Computed values

* orthorhombic BaCu(AsO4)F in P212121: r2SCAN+U crystallographic density Dx 5.38 g/cm3, signed distance to the hull of all other phases (positive above) -13 meV atom⁻¹